Compound	Space group	Theory	Surface energy weighted by Wulff facet area fractions [J m⁻²]	Percentage of total facet area from the dominant form in the equilibrium morphology [%]	ECS flatness	Elongation of the crystal's equilibrium form	Sphericity of the Wulff shape	Formation energy of a 5 nm nanoparticle [eV/atom]
ZnNa2SiSe4	P4/nbm	r²SCAN+rVV10	0.36	31	1	2.29	0.88	-0.845